When Ir2Al8Si (C2/m, #12) is calculated with DFT-r2SCAN, the bare plasma frequency ωpl is 4.22 eV, the rms band velocity at the Fermi level is 7.09 ×10⁵ m/s, the product of electrical resistivity ρ and carrier mean free path λ is 20.7 ×10⁻¹⁶ Ω m², the minimum unscreened plasma frequency is 3.83 eV, the maximum plasma frequency is 4.76 eV and the electrical resistivity times electron mean free path (ρ·λ) for transport along the best axis is 17.7 ×10⁻¹⁶ Ω m².
When HfCoAl3 (Pnma, #62) is calculated with DFT-r2SCAN, the imaginary part of the interband dielectric function at 3 eV is 18 and the imaginary part of the interband dielectric function at 5 eV is 12.